Computed values

Compound & System & Method & Remark & Result \\
\hline
atomic F adsorbed on bare Cu(100) & coverage 0.99 per nm² & r²SCAN+rVV10 & - & shortest F_ads–Cu_surf bond distance 1.94 Å \\
heavily thallium-doped germanium (Fd-3m, 3.12% of sites substituted, 1.4×10²¹ cm⁻³) & neutral dopants in a periodic supercell, undoped r2SCAN lattice parameters, without SOC, CBM taken at L & LAK on r²SCAN geometries & not checked against measurements & ratio of free-hole concentration to dopant concentration 1 \\